{"compound": "monoclinic NaCrHfTe4", "space_group": "Cm", "system": "spins alternating (110) planes", "method": "HSE", "remark": "doubtful: it includes the strain energy of another functional's geometry", "energy relative to the ferromagnetic start [meV per Cr atom]": 23.54}
{"compound": "B1 vanadium carbide", "method": "vdW-DF", "density of states within about 0.2 eV of the Fermi level [states/eV per atom]": 0.618, "mean Fermi velocity [10⁵ m/s]": 4.351}
{"compound": "tetragonal BaIrGe", "space_group": "P4/nmm", "method": "PET-MAD-S 1.6 (machine-learned potential)", "bulk modulus [GPa]": 32}
{"compound": "Ta6GaSi", "space_group": "P-6m2", "method": "HSE", "density of states within about 0.2 eV of the Fermi level [states/eV per atom]": 0.729}
{"compound": "trigonal zinc arsenide", "space_group": "P-3m1", "system": "on the lattice of Zn3Sb2", "method": "HSE", "computed band gap [eV]": 0.00, "lab value": "unstrained Zn3As2 (tetragonal): band gap 0.93 eV (300 K)"}
{"compound": "Pd3Al5", "space_group": "Pmmm", "method": "MACE-MPA-0 (machine-learned potential)", "lowest optical phonon at the zone centre (negative if imaginary) [cm⁻¹]": 61.77}
{"compound": "rhombohedral Ba4HgPb2", "space_group": "R-3m", "system": "on the lattice of Sr4HgPb2", "method": "GGA-PBEsol", "elastic constant C44 [GPa]": 11.62, "Poisson's ratio (Hill average)": 0.352, "longitudinal speed of sound in a polycrystal [km/s]": 2.663, "transverse speed of sound in a polycrystal [km/s]": 1.272, "elastic Debye temperature [K]": 128.5}
{"compound": "Co5Si6", "space_group": "Immm", "method": "HSEsol", "net moment [μB/atom]": 0.30}